When melt-quenched amorphous (TiO<sub>2</sub>)<sub>0.69</sub>(ZrO<sub>2</sub>)<sub>0.31</sub> is calculated with r2SCAN+rVV10 (remark: a learned potential made the glass), the ρ is 4.410 g cm⁻³, the Young's modulus is 130 GPa, the average cation coordination is 6.04, the average bond length is 2.016 angstrom and the ΔE<sub>form</sub> is -3.41 eV/atom.
We ran r²SCAN on melt-quenched amorphous (HfO<sub>2</sub>)<sub>0.684</sub>(Nb<sub>2</sub>O<sub>5</sub>)<sub>0.243</sub>(Ta<sub>2</sub>O<sub>5</sub>)<sub>0.072</sub> (remark: a learned potential made the glass) and found that its static relative permittivity is 19.4.
We ran r²SCAN on amorphous Ni84N16 (remark: a learned potential made the glass) and found that its ρ is 8.283 g cm⁻³, its mean coordination number is 11.1, its average bond length is 2.426 angstrom and its ΔE<sub>form</sub> is 0.156 eV/atom.
When amorphous Ge24Si13S63 is calculated with a learned potential, the ρ is 2.416 g cm⁻³, the atomic number density is 35.24 atoms/nm³ and the mean coordination number is 2.699.
When melt-quenched amorphous (ZrO<sub>2</sub>)<sub>0.66</sub>(SiO<sub>2</sub>)<sub>0.27</sub>(MgO)<sub>0.07</sub> is calculated with r²SCAN (remark: a learned potential made the glass), the static relative permittivity is 16.8.
When melt-quenched amorphous (ZnO)<sub>0.53</sub>(SnO<sub>2</sub>)<sub>0.47</sub> is calculated with r2SCAN+rVV10 (remark: a learned potential made the glass), the ρ is 6.235 g cm⁻³, the Young's modulus is 118 GPa, the average cation coordination is 5.16, the average bond length is 2.040 angstrom and the ΔE<sub>form</sub> is -1.68 eV/atom.
When amorphous Al37Hf35La28 oxynitride with 49% N is calculated with r2SCAN+rVV10 (remark: a learned potential made the glass), the ρ is 6.629 g cm⁻³, the Young's modulus is 130 GPa, the average cation coordination is 5.21, the average bond length is 2.183 angstrom and the ΔE<sub>form</sub> is -2.54 eV/atom.
When melt-quenched amorphous (Al<sub>2</sub>O<sub>3</sub>)<sub>0.515</sub>(HfO<sub>2</sub>)<sub>0.288</sub>(TiO<sub>2</sub>)<sub>0.197</sub> is calculated with r2SCAN+rVV10 (remark: a learned potential made the glass), the ρ is 4.775 g cm⁻³, the Young's modulus is 152 GPa, the average cation coordination is 5.07, the average bond length is 1.897 angstrom and the ΔE<sub>form</sub> is -3.34 eV/atom.
When melt-quenched amorphous (Ta<sub>2</sub>O<sub>5</sub>)<sub>0.667</sub>(HfO<sub>2</sub>)<sub>0.333</sub> is calculated with r2SCAN with HSE06's shift (remark: a learned potential made the glass), the calculated E<sub>g</sub> (Tauc) is 4.75 eV and the refractive index (633 nm) is 2.086.
When melt-quenched amorphous Ge<sub>33</sub>Te<sub>14</sub>Se<sub>53</sub> is calculated with r²SCAN (remark: a learned potential made the glass), the static relative permittivity is 10.7.
When melt-quenched amorphous Sb<sub>40</sub>Te<sub>39</sub>Se<sub>21</sub> is calculated with r2SCAN+rVV10 (remark: a learned potential made the glass), the ρ is 5.664 g cm⁻³, the Young's modulus is 19.8 GPa, the mean coordination number is 2.62, the average bond length is 2.810 angstrom and the ΔE<sub>form</sub> is -0.0713 eV/atom.
We ran r2SCAN+rVV10 on melt-quenched amorphous (ZrO<sub>2</sub>)<sub>0.53</sub>(MgO)<sub>0.47</sub> (remark: a learned potential made the glass) and found that its ρ is 4.607 g cm⁻³, its Young's modulus is 137 GPa, its average cation coordination is 5.66, its average bond length is 2.086 angstrom and its ΔE<sub>form</sub> is -3.37 eV/atom.
When a-Co<sub>78</sub>Si<sub>10</sub>B<sub>12</sub> is calculated with r²SCAN (remark: a learned potential made the glass), the ρ is 8.101 g cm⁻³, the mean coordination number is 12.2, the average bond length is 2.440 angstrom and the ΔE<sub>form</sub> is -0.0126 eV/atom.
When melt-quenched amorphous (Al<sub>2</sub>O<sub>3</sub>)<sub>0.342</sub>(BaO)<sub>0.523</sub>(HfO<sub>2</sub>)<sub>0.134</sub> is calculated with r²SCAN (remark: a learned potential made the glass), the static relative permittivity is 11.8.
When melt-quenched amorphous (In<sub>2</sub>O<sub>3</sub>)<sub>0.5</sub>(Ga<sub>2</sub>O<sub>3</sub>)<sub>0.195</sub>(ZnO)<sub>0.305</sub> is calculated with r2SCAN+rVV10 (remark: a learned potential made the glass), the ρ is 6.431 g cm⁻³, the Young's modulus is 110 GPa, the average cation coordination is 5.22, the average bond length is 2.088 angstrom and the ΔE<sub>form</sub> is -1.80 eV/atom.
We ran r2SCAN with HSE06's shift on amorphous Sn61Zn20Hf19 oxide (remark: a learned potential made the glass) and found that its calculated E<sub>g</sub> (Tauc) is 2.77 eV and its refractive index (633 nm) is 2.059.
When melt-quenched amorphous (Nb<sub>2</sub>O<sub>5</sub>)<sub>0.439</sub>(SiO<sub>2</sub>)<sub>0.417</sub>(TeO<sub>2</sub>)<sub>0.144</sub> is calculated with r2SCAN with HSE06's shift (remark: a learned potential made the glass), the calculated E<sub>g</sub> (Tauc) is 4.23 eV and the refractive index (633 nm) is 1.935.
When melt-quenched amorphous (Al<sub>2</sub>O<sub>3</sub>)<sub>0.504</sub>(SiO<sub>2</sub>)<sub>0.376</sub>(HfO<sub>2</sub>)<sub>0.12</sub> is calculated with r2SCAN with HSE06's shift (remark: a learned potential made the glass), the calculated E<sub>g</sub> (Tauc) is 6.06 eV and the refractive index (633 nm) is 1.662.
We ran r2SCAN with HSE06's shift on melt-quenched amorphous (ZnO)<sub>0.812</sub>(SnO<sub>2</sub>)<sub>0.146</sub>(Ga<sub>2</sub>O<sub>3</sub>)<sub>0.042</sub> (remark: a learned potential made the glass) and found that its refractive index (633 nm) is 2.076.
When melt-quenched amorphous Si<sub>29</sub>As<sub>40</sub>Te<sub>31</sub> is calculated with r2SCAN with HSE06's shift (remark: a learned potential made the glass), the refractive index (1550 nm) is 3.665.
When amorphous Ga41Sn26Zn20Al13 oxide is calculated with r2SCAN+rVV10 (remark: a learned potential made the glass), the ρ is 5.575 g cm⁻³, the Young's modulus is 129 GPa, the average cation coordination is 4.93, the average bond length is 1.960 angstrom and the ΔE<sub>form</sub> is -2.02 eV/atom.
We ran r2SCAN+rVV10 on melt-quenched amorphous (HfO<sub>2</sub>)<sub>0.919</sub>(Y<sub>2</sub>O<sub>3</sub>)<sub>0.081</sub> (remark: a learned potential made the glass) and found that its ρ is 8.892 g cm⁻³, its Young's modulus is 137 GPa, its average cation coordination is 6.40, its average bond length is 2.133 angstrom and its ΔE<sub>form</sub> is -3.76 eV/atom.
When melt-quenched amorphous (TiO<sub>2</sub>)<sub>0.919</sub>(Al<sub>2</sub>O<sub>3</sub>)<sub>0.081</sub> is calculated with r2SCAN with HSE06's shift (remark: a learned potential made the glass), the calculated E<sub>g</sub> (Tauc) is 4.00 eV and the refractive index (633 nm) is 2.342.
We ran r²SCAN on melt-quenched amorphous (Al<sub>2</sub>O<sub>3</sub>)<sub>0.739</sub>(SiO<sub>2</sub>)<sub>0.157</sub>(HfO<sub>2</sub>)<sub>0.104</sub> (remark: a learned potential made the glass) and found that its static relative permittivity is 8.97.
When melt-quenched amorphous Sb<sub>24</sub>Se<sub>76</sub> is calculated with a learned potential, the ρ is 4.930 g cm⁻³ and the atomic number density is 33.27 atoms/nm³.
We ran r2SCAN+rVV10 on melt-quenched amorphous (Ta<sub>2</sub>O<sub>5</sub>)<sub>0.538</sub>(BaO)<sub>0.262</sub>(GeO<sub>2</sub>)<sub>0.2</sub> (remark: a learned potential made the glass) and found that its ρ is 6.935 g cm⁻³, its Young's modulus is 78.6 GPa, its average cation coordination is 6.00, its average bond length is 2.161 angstrom and its ΔE<sub>form</sub> is -2.95 eV/atom.
When melt-quenched amorphous Ge<sub>33</sub>Te<sub>20</sub>Se<sub>47</sub> is calculated with r2SCAN+rVV10 (remark: a learned potential made the glass), the ρ is 4.578 g cm⁻³, the Young's modulus is 17.9 GPa, the mean coordination number is 2.67, the average bond length is 2.461 angstrom and the ΔE<sub>form</sub> is -0.126 eV/atom.
We ran r²SCAN on a-Co<sub>69</sub>Fe<sub>15</sub>P<sub>16</sub> (remark: a learned potential made the glass) and found that its ρ is 8.076 g cm⁻³, its mean coordination number is 12.2, its average bond length is 2.506 angstrom and its ΔE<sub>form</sub> is -0.0754 eV/atom.
When amorphous Hf31Nb25W23Zr21 oxide is calculated with r2SCAN+rVV10 (remark: a learned potential made the glass), the ρ is 6.214 g cm⁻³, the Young's modulus is 85.6 GPa, the average cation coordination is 5.92, the average bond length is 2.023 angstrom and the ΔE<sub>form</sub> is -3.06 eV/atom.
We ran r2SCAN+rVV10 on melt-quenched amorphous Si<sub>68</sub>C<sub>17</sub>N<sub>15</sub> (at.%, mass density 2.646 g cm⁻³) (remark: a learned potential made the glass) and found that its Young's modulus is 183 GPa, its average bond length is 2.066 angstrom, its ΔE<sub>form</sub> is -0.0728 eV/atom and its p is -2.0 GPa.
When amorphous Ge45In7Se30Te18 is calculated with r²SCAN (remark: a learned potential made the glass), the static relative permittivity is 25.0.
We ran r2SCAN+D3 on amorphous Si10Ga7Se83 (remark: a learned potential made the glass) and found that its energy of formation per atom is -0.162 eV/atom.